Computed values

[MACE-MPA-0 (machine-learned potential)] MgAg2SiTe4 (I-4, #82) (remark: without LO-TO splitting): ω_max(Γ) = 301 cm^-1